Calculated properties

## Ge vacancy near the SiO2/relaxed Si0.25Ge0.75(001) interface, 2.1 Å deep in Si0.25Ge0.75 from interface 2, site coordinated by 2 Ge and 2 Si
r²SCAN results
remark: one site in one model; shallow levels aren't counted; the carrier is trapped on other atoms nearby
q(EF = E_VBM), Si0.25Ge0.75: -1 e
stable charge state at the CBM of Si0.25Ge0.75: -2 e